Calculated properties

Within r²SCAN, Gd3Sn7 (Cmmm) is found to have a mean Bader charge (Gd) of 1.38 e and a mean Bader charge (Sn) of -0.59 e.
Ba6RhAg2 (P2_1/c) was studied in r²SCAN, where its net magnetic moment equals 0.00 μB per atom.